DFT results

Crystal	Space group	Method	Remark	ΔE_mix vs. P-62m Zr₃Ti₃Ge₂P and P-62m Zr₃Hf₃Ge₂P [meV/atom]
Zr3Hf2TiGe2P	Amm2	LAK	doubtful: it includes the strain energy of another functional's geometry	7.714